DFT results

Calculations on rhombohedral C1 O1 Zr2 (R-3m, No. 166) (under uniaxial strain of +1% in the [0001] direction, other dimensions fixed) with DFT-r2SCAN yield a calculated band gap of 0.00 eV.